According to DFT-r2SCAN, an O atom (bonded to 1 Ga and 2 Zn; 2.40 Å from the defect) at an O vacancy holding two H (charge 0; as two H on metals; the missing O was bonded to 2 Ga and 1 Zn; nearest metals Ga at 1.8 Å, Ga at 1.9 Å, Zn at 2.4 Å, Zn at 2.6 Å and Ga at 3.4 Å) in amorphous ternary oxide containing gallium and zinc in a mole ratio of 1 to 1 (remark: not checked against measurements; a learned potential made the glass; includes a lasting rearrangement of the glass; with the core hole its sign may differ) has an O 1s binding energy shift in the initial-state approximation, relative to the O mean in the pristine film of -0.28 eV and an initial-state oxygen 1s core-electron binding energy minus that of the same atom without the defect of 0.05 eV. According to optB86b-vdW on r²SCAN geometries, Pt migration by the vacancy mechanism in NbN in P-6m2 (on N's site, paired with a vacancy of N) (remark: the same calculation in r2SCAN missed its lab check) has an extrinsic diffusion activation energy (fixed vacancy concentration) of 2.65 eV. According to r²SCAN with HSE06 band edges, Ru in an interstitial position in cubic La$_2$O$_3$ in Ia-3 (remark: a lower state may be missing; such peaks were too low in GaN) has a peak emission energy E$_{em}$ for electron capture at charge +3 (if radiative) of 2.21 eV. At the DD-r²SCAN level, Al on Y's site in cubic Y2O3 in Ia-3 (on the Y site with 6 O neighbours at a mean 2.28 Å, net spin 2 μB at charge +2 and 1 μB at charge +1) (remark: the host also self-traps holes; such barriers missed their lab check, and real ones can be far lower) shows a Marcus barrier for hole capture in charge state +1 of 0.00 eV. According to DFT-HSE06, a complex of a Ga atom occupying an In lattice site and a Ga atom occupying an In lattice site in bixbyite In$_2$O$_3$ in Ia-3 (charge +1, spin 1/2, on the In site with 6 O at a mean 2.18 Å and the In site with 6 O at a mean 2.19 Å, about C1 symmetry, nucleus: Ga with 5 O at 1.90 to 2.06 Å, part of the defect, 2.75 Å from the atom with the most spin) (remark: the sign means little, as η is near 1) has an e²qQ/h for ⁶⁹Ga of 13.6 MHz and an asymmetry parameter η of 0.91. According to HSE06 on r²SCAN geometries, an O atom (bonded to 5 Zn; 2.80 Å from the defect) at an O vacancy with one H 2.9 Å away (charge -1; as H on metal; the missing O was bonded to 4 Zn; the metals nearest to the vacant site are Zn at 1.5 Å, Zn at 1.6 Å, Zn at 1.8 Å, Zn at 2.3 Å and Zn at 3.2 Å) in amorphous ternary oxide containing indium and zinc in a mole ratio of 1 to 2 (remark: such values missed their lab check; a learned potential made the glass; it may ionize in a larger cell; metals trap two of the electrons, and in HSE06 such forms are almost never as stable as charge +1) has a C_Q(¹⁷O) of -1.86 MHz. According to r²SCAN on HSE06 geometries, a complex of a N atom occupying an O lattice site and a Zn atom occupying a Sn lattice site in rutile O$_2$Sn in P4$_2$/mnm (charge 0, spin 1/2, about C1 symmetry, nucleus: O with 1 N at 1.34 Å, 1 Zn at 2.15 Å and 1 Sn at 2.27 Å, part of the defect, 1.34 Å from the atom with the most spin) (remark: in a test radical the isotropic part was over 25% off the all-electron value) has a ¹⁷O isotropic hyperfine coupling constant of -45.3 MHz and a ¹⁷O anisotropic hfi parameter (A∥ − a)/2 of -42.7 MHz. According to r²SCAN+rVV10 on rev-vdW-DF2 geometries, an ordered monolayer of the thiol C11H24OS (R-SH → RS* + ½ H2, R = 11-hydroxyundecyl) on clean Pt(111) single-crystal surface (packing density 3.75 molecules/nm², 1 per supercell) (remark: not checked against measurements) has a monolayer formation energy per molecule from the uncoated substrate and the vapor (negative values favorable) of -2.74 eV and a work function of the bare surface of 5.83 eV. According to HSE06 ΔSCF on r²SCAN geometries, a complex of an Al atom occupying a Zr lattice site and a La atom occupying a Zr lattice site in m-O$_2$Zr (charge -2, atom: Al with 6 O at 1.84 to 2.11 Å, part of the defect) (remark: such values missed their lab check, which had only other elements) has an Al 2p core-level shift with respect to Al_Zr in the -1 charge state of -0.42 eV. At the r²SCAN on r²SCAN+rVV10 geometries level, the reaction Si-O + CH3OH → Si-OCH3 + H-O of one molecule with one Si-O bond in BPSG dielectric containing three boron and two phosphorus atoms per 14 silicon atoms (represented by Si$_{28}$B$_6$P$_4$O$_{75}$) (a single typical 1.61 Å bond between the attacked Si (bound to 4 O) and the leaving O (bound to 2 Si, bond angle 137°)) (remark: not checked against measurements; the glass is a bond-switching model) shows an energy of the pre-reaction complex relative to the gas-phase molecule and the bare glass of 0.50 eV. At the PBEsol on HSE06 geometries level, a complex of a La atom occupying a Hf lattice site and a W atom occupying a Hf lattice site in monoclinic HfO$_2$ (charge -1, spin 1, about C1 symmetry, nucleus: Hf with 7 O at 2.05 to 2.26 Å, 3.4 Å from the atom with the most spin) (remark: hardly checked against measurements for such a metal; the isotropic part lacks core polarization) shows an isotropic hyperfine coupling constant of ¹⁷⁷Hf of 8.54 MHz and a ¹⁷⁷Hf anisotropic hyperfine parameter b (A∥ = a + 2b) of -0.24 MHz. At the ωB97M-V//r²SCAN+rVV10 level, the ligand transfer F* + SiCl4 → Cl* + SiFCl3, which hands Cl to a top Sc atom (originally bonded to 6 F) on ScF3(100) at its sixfold site (1.62 nm² cell) (remark: r2SCAN+rVV10 missed its lab check on barriers; a more strongly bound state lies off this path) shows an overall barrier height with desorption, max(E$_j$ − E$_i$) for state j after state i of 0.65 eV. At the r²SCAN + T-matrix and Boltzmann transport level, interstitial Mg in C in Fd-3m (charge -2, no free-carrier scattering, 1e20 defects/cm³) (remark: this method missed its lab check on dopants that give free carriers) shows an average rate of phonon scattering by defects at 4 THz of 2.0 ns⁻¹, an average rate of phonon scattering by defects at 6 THz of 21 ns⁻¹, an average rate of phonon scattering by defects at 8 THz of 300 ns⁻¹, an average rate of phonon scattering by defects at 12 THz of 250 ns⁻¹, an average rate of phonon scattering by defects at 16 THz of 230 ns⁻¹ and an average rate of phonon scattering by defects at 24 THz of 210 ns⁻¹. According to r²SCAN molecular dynamics, one impact of a neutral 25 eV Ar atom on bare Ge(100), with buckled dimers (p(2×2)) (incident along the normal, on a line that passes 0.78 Å from Ge 3.0 Å below the top and 1.28 Å from Ge 4.4 Å below the top, slab at 0 K) (remark: not checked against measurements; not converged with the k-mesh; one trajectory, not a mean) has a N$_{broken}$, slab bonds still broken between remaining atoms after relaxing of 2 and a count of newly formed bonds among the remaining slab atoms after relaxation of 3. At the DFT-r2SCAN level, B-for-Cu substitution in amorphous Cu$_{50}$Ta$_{50}$ (arithmetic mean over sites) (remark: not checked against measurements; a learned potential made the glass; only 1 site gave a value; sites were chosen for an easy hop of the host's atom) shows a dopant–vacancy pair binding energy, adjacent Cu vacancy, positive if attractive of 0.16 eV and a jump barrier into an adjacent copper vacancy of 1.10 eV. According to transition-state theory on ωB97M-V//r²SCAN+rVV10, the reaction O-SbCl2* + H2O + H2O → O-SbCl(OH)* + HCl + H2O (co-reactant's ligand exchange; following O-H* + SbCl3 → O-SbCl2* + HCl; the grafted Sb is bonded to one O of the surface) on α-cristobalite SiO2(101) with 4.9 single silanols per nm² (1.63 nm² cell) (remark: r2SCAN+rVV10 missed its lab check on barriers; the products lie above the transition state; the saddle may be that of another motion) has a lg(k/s⁻¹), adsorbed state → TS, at 100 °C of 2.9, a lg(k/s⁻¹), adsorbed state → TS, at 200 °C of 4.7, a lg(k/s⁻¹), adsorbed state → TS, at 300 °C of 5.9 and a lg(k/s⁻¹), adsorbed state → TS, at 400 °C of 6.7. According to r²SCAN molecular dynamics, a recoil event initiated on the aluminum sublattice of Al$_2$O$_3$ (corundum phase, 190 atoms, 0 K, one run, recoil atom 6-fold coordinated by O, initial kinetic energy 15.7 eV, directed at ≈3° to [000-1] and 61° to the vector toward a coordinating atom, along a line passing 0.2 Å from the Al atom 3.8 Å in front) has a time at which the potential energy reaches its maximum of 30.4 fs, a PKA displacement at the potential energy maximum of 2.33 Å, a minimum Al–Al distance reached in the cell of 1.89 Å, a minimum Al–O distance reached in the cell of 1.60 Å and a minimum O–O distance reached in the cell of 2.32 Å. At the PBEsol ΔSCF on r²SCAN geometries level, an added Al atom (bonded to 3 O at 1.84 to 1.90 Å and 1 Mo at 2.75 Å; 1.0 Å outside the electrode's outer plane) at Al on Mo's site (1.0 Å outside the electrode's outer plane) in a stack of amorphous Al$_2$O$_3$ layer between (110)-oriented molybdenum electrodes with an additional 6.2 oxygen atoms per square nanometre (remark: atoms' shifts narrowly missed their lab check; one small model of the interface; the stack has a lower, rebuilt form; the oxide's binding energies are probably too high) shows an Al 2p core-electron binding energy (CEBE) from the Fermi level, with one-line calibration to experiment of 74.00 eV. At the r²SCAN ΔSCF on r²SCAN+rVV10 geometries level, a C atom (bonded to O and 3 C; C-O 1.42 Å, C-C 1.53 Å) of intact adsorbed Hf(OtBu)4 on bare Mo(110) (coverage 0.65 per nm²) (remark: not checked against measurements; the hole is probably overscreened in this small cell; a charge-transfer final state, so the main line may lie higher) shows a core-level C 1s binding-energy shift (relative to C bonded to O and 3 C in gaseous Hf(OtBu)4, after adding the adsorbate-free surface's work function) of -0.21 eV and a final-state (screening) part of the C 1s shift (relative to C bonded to O and 3 C in gaseous Hf(OtBu)4, after adding the adsorbate-free surface's work function) of -1.54 eV. At the DFT-r2SCAN level, N_O-F complex near the a-SiO$_2$/a-InGaZnO$_4$ interface (at a depth of 1.3 Å in amorphous InGaZnO$_4$ from interface 1) (remark: one site in one model; shallow levels aren't counted; includes a wider rearrangement of the stack; its depth differs with its charge) shows a stable defect charge at E$_F$ − E$_V$ = 0, with E$_V$ that of a-InGaZnO$_4$ of 6 e and a most stable charge state when E$_F$ lies at the CBM of a-InGaZnO$_4$ of -1 e. At the LAK on r²SCAN geometries level, an O atom (bonded to 4 In; 2.74 Å from the defect) at interstitial H (charge -1; as H on metal; nearest metals Zn at 1.7 Å, In at 2.2 Å, In at 2.4 Å, Zn at 3.1 Å and In at 3.1 Å) in amorphous ternary oxide containing indium and zinc in a mole ratio of 5 to 1 (remark: such values missed their lab check; a learned potential made the glass; usually not the lowest form at this charge; includes a lasting rearrangement of the glass) shows a C_Q(¹⁷O) of -2.08 MHz. According to DFT-HSE06, a complex of a Li atom occupying a Ga lattice site and a S atom occupying a N lattice site in wurtzite GaN in P6$_3$mc (charge +1, spin 1, about Cs symmetry, nucleus: Ga with 4 N at 1.92 to 1.98 Å, 1.98 Å from the atom with the most spin, mean of 2 alike) (remark: the isotropic part lacks core polarization) has a ⁶⁹Ga A-tensor eigenvalue of least magnitude of -45.4 MHz, an intermediate-magnitude principal value of the ⁶⁹Ga hyperfine tensor of -51.7 MHz and a ⁶⁹Ga principal hyperfine coupling constant (largest in magnitude) of -52.1 MHz. According to r²SCAN + Landauer transport, Ru at the interface of a Σ13 (510)[001] symmetric tilt bicrystal of fcc Cu (substituted for Cu, areal solute concentration 1.02 atoms/nm²) (remark: this method missed its lab check on pure metals' clean boundaries; what a magnetic solute adds depends strongly on the functional; the functionals differ on the solute's moment; may not be converged) has a change in specific resistance relative to the clean grain boundary of 0.097 fΩ m², an areal resistance of 0.209 fΩ m², a 1 − T̄ (T̄ = mean electron transmission probability) of 19.1 % and a Landauer G/A of 0.9135 ×10¹⁵ S/m². At the LAK on r²SCAN geometries level, a Zn atom (bonded to 4 O; 1.88 Å from the defect) at an O vacancy (charge +2; the missing O was bonded to 2 Ga and 1 Zn; nearest metals Zn at 1.9 Å, Ga at 2.5 Å, Ga at 2.8 Å, Ga at 2.8 Å and Ga at 3.2 Å) in amorphous Ga-Zn oxide (Ga:Zn = 2:1) (remark: such values missed their lab check; a learned potential made the glass) shows a zinc-67 quadrupolar coupling C_Q of 8.2 MHz.